Simulation summary

compound & space group & method & remark & result \\
\hline
Ca3P3Pd2 & Cmcm & r2SCAN & metallic, and in good metals electrons carry most of the heat & Pugh's ratio B/G 1.74; longitudinal sound velocity vL 5.44 km/s; transverse elastic wave velocity vt 3.10 km/s; average sound speed v_avg 3.45 km/s; Debye temp. 377 K; minimum lattice thermal conductivity κ_min 0.87 W m⁻¹ K⁻¹ \\
CrTeSe & P3m1 & r2SCAN+rVV10 & - & C11 86.7 GPa; C12 30.9 GPa; C13 30.0 GPa; C33 34.9 GPa; C44 13.2 GPa; C14 -6.3 GPa \\
Br13Mo6Na & P-1 & r2SCAN+U+rVV10 & - & principal component of the electric field gradient at the sodium site -0.49 ×10²¹ V/m²; ηQ(Na) 0.91; unsigned quadrupole coupling constant (QCC) of Na 1.24 MHz; maximum sodium nuclear quadrupole resonance (NQR) frequency 0.698 MHz \\
AuIn5Te8 & C2 & r2SCAN+rVV10 & - & G 15.0 GPa; elastic modulus 38.5 GPa; Poisson's coefficient ν 0.28; ρ 6.13 g/cc; bulk modulus of elasticity 29.9 GPa; elastic anisotropy index Aᵁ 0.93 \\